First-principles data

[BEEF-vdW] Y6Mg23 (Fm-3m), interstitial H: change of the cell's net moment with one H atom added = 0.00 μB
[r2SCAN meta-GGA] Ti₄NbN₅ (R-3m), point defect Hᵢ: change of the cell's net moment with one H atom added = 0.00 μB